DFT results

Formula  System  Functional  Remark  Segregation energy from the film center, negative if favorable [eV per Nd]
a free-standing (101) film of 6 cation layers cut from anatase (I41/amd) TiO2  2×1 cell, bare, doped with 2 Nd for Ti and 1 O vacancy per 39 Å² cell, dopants in the second cation layer  r²SCAN+rVV10  this method missed its lab check; includes a move of the O vacancy to the surface  -0.162